Calculated properties

Crystal; Symmetry; Method; Real permittivity ε′ at 633 nm; Dielectric loss factor ε″ at 633 nm wavelength
Y2PtAu; Fm-3m; DFT (r2SCAN); -3.3; 4.9
LaMg2Au2Ge2; R-3m; DFT (r2SCAN); 7.5; 19
Cr6AlGe; Pm-3; DFT (r2SCAN); 8.7; 26
Ca2Pt4InAl3; P-4m2; DFT (r2SCAN); -12; 12
CaPt3P; P4/nmm; DFT (r2SCAN); -0.42; 25
Rb3Pb2CeS6; C2/m; r2SCAN+rVV10; 6.9; 2.5
Ca2P; Fm-3m; r2SCAN+rVV10; 4.1; 4.2
Sr2FeSnO6; P4/mmm; r2SCAN+U; 2.9; 1.8
CoPd; R-3m; DFT (r2SCAN); -13; 24
VCrCo; P4/nmm; DFT (r2SCAN); 12; 34
YCoRu2C; P4/mmm; DFT (r2SCAN); 9.1; 22
Ti4WRh3; P4/mmm; DFT (r2SCAN); -0.83; 22